{"compound": "hydroxylated α-cristobalite SiO₂(101) (single silanols, 4.9 OH/nm²)", "system": "adsorbed product of the step O-Sn(NMe2)3* + NH3 → O-Sn(NH2)(NMe2)2* + HNMe2 (earlier: Sn(NMe2)4 binds at O-H and loses NMe2 as HNMe2), at a coverage of 0.61/nm²", "method": "r2SCAN on r2SCAN+rVV10 geometries", "remark": "the product may have lower forms", "shift of the vacuum level by the adsorbate (relative to the adsorbate-free surface) [eV]": -0.82}
{"compound": "solid Mo(C11H11)(allyl)(CO)2 (C11H11 has SMILES Cc1ccc(C)[c-]2cccc12)", "system": "molecular solid, space group: P21/c, formula units per primitive cell: 4", "method": "rev-vdW-DF2", "density [g/cm³]": 1.625, "lattice constant along the unique axis [Å]": 13.634}
{"compound": "near-interface trivalent silicon (two Si back bonds, one O back bond), Al₂O₃ on Si(001)", "system": "0.6 Å into the Si from interface 2, the lower (001) face of Si against Al2O3, total charge 0, reaction: Si• + H2O → Si-OH + H", "method": "hybrid DFT (HSE06)", "remark": "one path at one site in one model; the molecule starts bonded to another atom; a route with other bond changes is lower; the released atom ends up bonded, not free; an end point may not be fully relaxed; not checked against measurements", "forward barrier [eV]": 1.66}
{"compound": "clean Ru(0001)", "system": "full inhibitor layer of chlorotrimethylsilane (bound by SiMe3Cl → SiC3H8Cl* + ½ H2), grafting density 1.9 molecules/nm², 1.57 nm² simulation cell", "method": "rev-vdW-DF2//r2SCAN+rVV10", "remark": "r2SCAN+rVV10 missed its lab check on layers' densities and losses; a denser layer of further products may form; a molecule has in effect broken; another form might fill its gaps", "mean reaction energy per molecule [eV]": -0.96}
{"compound": "gas-phase ion-pair formation e⁻ + AlMePh → AlPh⁺ + CH3⁻ + e⁻", "method": "r2SCAN-D4//ωB97X-D3(BJ)", "remark": "not checked against measurements", "thermochemical threshold energy at 0 K [eV]": 9.46}
{"compound": "NiO (100) surface, no adsorbates", "system": "reaction NiCl2(NMe3)* + NMe3(g) → NiCl2(NMe3)2* at a top Ni atom (originally bonded to 5 O), 1.38 nm² slab cell", "method": "r2SCAN+rVV10", "remark": "not checked against measurements", "reaction energy of the ligand's uptake [eV]": -0.37}
{"compound": "product complex of the gas-phase abstraction Rh(acac)(cod) + OH → Rh(cyclo[CH2CH2CHCHCH2CHCHCH])(acac) + H2O", "system": "doublet; acac: acetylacetonate, cod: 1,5-cyclooctadiene", "method": "PBE0-D3(BJ)//ωB97X-D3(BJ)", "remark": "not checked against measurements", "enthalpy at 298 K relative to the separated reactants [kJ/mol]": -130.0}
{"compound": "Au(111) with 7.7 F/nm² on the terrace", "system": "etch step *AuF + *F → AuF2(g) (the Au is an adatom, and takes F from the terrace), 1.16 nm² slab cell", "method": "rev-vdW-DF2//r2SCAN+rVV10", "remark": "not checked against measurements; its electronic state is in doubt; the open-shell product is less sure", "overall barrier (largest rise from any state to a later one, desorption included) [eV]": 1.71}